Crystal; Space group; System; Functional; Remark; Result; measured
ordered Sn0.5Si0.5O2; Pc; +4.5% biaxial strain in the (001) plane, other dimensions held; HSE06@PBE; -; calculated Eg 4.98 eV; -
Cs2HgO2; I4/mmm; -; GGA-PBEsol; doubtful: it includes the strain energy of another functional's geometry; enthalpy of formation -1.06 eV per atom; -
RbBa2PCl2; P-6m2; -; GGA-PBE; -; enthalpy of formation -1.71 eV per atom; -
Cd2In2O5; P63/mmc; -; GGA-PBE; -; "crystallographic density Dx 6.490 g/cm^3; mean nearest-neighbor separation 2.182 Å; cell length a 3.579 Å; lattice parameter c 24.65 Å; mean distance d_avg of the 4 nearest atoms from the Cd site 2.210 Å"; -
CuAlCl2Br2; Cm; +2% uniaxial strain along [010]; DFT-LDA; -; average volume per atom 22.1 A^3/atom; -
tetragonal thallium indium telluride; -; +3% shear strain between [100] and [001]; PET-OMAD-S (machine-learned potential); -; "total energy per atom referenced to zero strain 1.173 meV atom⁻¹; shear stress 0.389 GPa"; -
Li2PdO2; Immm; +3% biaxial strain in the (100) plane; RPBE; -; calculated min. direct gap 1.544 eV; -
SnZrS2; R-3m; at 1 GPa; GGA-PBEsol; -; average volume per atom 21.1 A^3/atom; -
FeB-type hafnium monosilicide; -; +2% uniaxial strain along [100]; r2SCAN meta-GGA; -; calculated Eg 0.00 eV; -
magnesium silicon arsenide; Pna21; -; DFT-LDA; -; average volume per atom 23.0 A^3/atom; -
Ru2Co2PtAl5; P4mm; -1.2% uniaxial strain along [001]; GGA-PBE; -; "mean density of states in a window of roughly ±0.2 eV centred on EF 0.434 states/eV per atom; spin polarization near EF 3.57 %; largest atomic spin magnetic moment 0.365 μB; total energy per atom referenced to zero strain 1.577 meV atom⁻¹; σ (uniaxial, tension positive) -3.066 GPa"; -
HfSnO4; P21/m; -; GGA-PBE; doubtful: it includes the strain energy of another functional's geometry; enthalpy of formation -2.44 eV per atom; -
AlB2N3; P3m1; at 1 GPa; rev-vdW-DF2; -; "cell length a 2.642 Å; lattice parameter c 16.28 Å; crystallographic density Dx 3.058 g/cm^3; mean nearest-neighbor separation 1.619 Å; distance from nitrogen to the closest atom in its first coordination shell 1.525 Å; longest N–X distance (X = first-shell neighbor) 1.857 Å"; -
RuCo2NiSi8; Cm; at 4 GPa; GGA-PBEsol; -; mean density of states in a window of roughly ±0.4 eV centred on EF 0.342 states/eV per atom; -
Cd4MnS5; R3m; -; DFT-LDA; -; largest atomic spin magnetic moment 3.987 μB; -
sodalite-type magnesium monoxide; -; -; r2SCAN meta-GGA; -; B0 105 GPa; MgO (periclase, Fm-3m): bulk modulus 163 GPa